monoclinic Ti4PAsBiSb (P2/m, No. 10), +3% biaxial strain in the (001) plane | LAK | density of states within about 0.2 eV of the Fermi energy 0.605 states/eV per atom
Mg6SO3Se2 (P1) | evGW0@r2SCAN | calculated lowest direct bandgap 3.903 eV
rhombohedral SrMgO2 (R-3m, No. 166) | DFT-PBEsol | E_form -2.60 eV/atom
cubic AgAlC4N4 (P-43m, No. 215) | WC | V/N 23.2 Å3/atom